Simulation summary

ωB97X-D3(BJ) run on transition state of the gas-phase silylation Ni(dmap)2 + SiH2Cl2 → Ni(SiHCl2)(dmap) + Hdmap, singlet path; Hdmap: 1-dimethylamino-2-propanol, dmap: 1-dimethylamino-2-propoxide (remark: spin-contaminated) finished: H-O distance (forming bond) = 1.00 Å, Mayer bond order of the developing hydrogen–oxygen bond = 0.80
ωB97X-D3(BJ) run on transition state for conversion of Ta(CH₃O)₂(OH)₃ and H₂O into Ta(CH₃O)(OH)₄ and CH₃OH by homogeneous vapor-phase protonolysis, singlet path finished: H-O distance (forming bond) = 1.21 Å, Mayer bond order of the developing hydrogen–oxygen bond = 0.47